CsZnI3(0 0 1) surface [C2/m, no. 12] (thickness t = 12.3 Å) was studied in HSE06, where its ionization potential equals 6.51 eV. Within HSE12+SOC, In3Al2NP4(0 1 0) surface [Cm, no. 8] (thickness t = 7.8 Å) is found to have an ionization potential of 6.15 eV.